Computed values

compound  symmetry  method  E_pin(p-type) − E_VBM [eV]  n-type dopability limit below the conduction-band minimum (CBM) [eV]
Ge5Nb12SiTe24  P-1, No. 2  the study of doping limits (r²SCAN+rVV10, against HSE06's band edges)  -1.10  -0.62